DFT-PBEsol gives TaP (P-6m2) a density of states within about 0.2 eV of the Fermi energy of 0.153 states/eV per atom, an average Fermi velocity of 3.655 10⁵ m/s, a Voigt–Reuss–Hill shear modulus of 133.4 GPa, a VRH Young's modulus of 332.0 GPa, an elastic tensor component C11 of 309.1 GPa and an elastic tensor component C12 of 125.7 GPa. DFT-PBEsol predicts that Nb₄TiZrN₆ (C2) has a cell volume per atom of 11 Å3/atom. DFT-PBE predicts that Hg₂CdMg₃Te₆ (Pm) has a cell volume per atom of 36 Å3/atom. DFT (LDA) predicts that In₂ScN₃ (Cmc2₁) has a theoretical bandgap of 1.5 eV.